DFT results

ωB97M-V/C-PCM//B3LYP-D4 with no outer waters and a literature proton hydration energy gives the dissociation of [Si(C6H6O7)(OH)3]⁻ into [Si(C6H5O7)(OH)3]²⁻ and H⁺ in water (ligand, in any protonation state: citrate) (remark: the same calculation in ωB97M-V/SMD missed its lab check) a negative base-10 logarithm of the acid dissociation constant at 25 °C of 6.8.